formula; case; functional; remark; result
Si(100)-(2×1), with one OH and one H on each dimer, and every OH on the same side of the row; gain peak (mostly the twist of CH2 bonded to C and N) in the infrared difference spectrum (after less before, reacting groups only, field normal to the surface, 20 cm-1 line width) of the step O-H* + Hf(NEtMe)4 → O-Hf(NEtMe)3* + HNEtMe, 1.2 nm² cell; r2SCAN+rVV10; the product may have lower forms; harmonic frequency 1335 cm⁻¹
SiO₂(101) (α-cristobalite, 4.9 single silanols/nm²); "band of the antisymmetric C-H stretch of CH2 bonded to C and Si (mixed with the antisymmetric C-H stretch of CH2 bonded to two C; one mode per cell) at the reacting site after the step O-H* + Si(nPr)(OMe)3 → O-Si(nPr)(OMe)2* + MeOH, 1.6 nm² cell"; r2SCAN+rVV10; "such values missed their lab check in r2SCAN+rVV10; the product may have lower forms"; "harmonic frequency 3038 cm⁻¹; band position with Morse anharmonic correction 2909 cm⁻¹; ω_harm (D in place of H) 2247 cm⁻¹"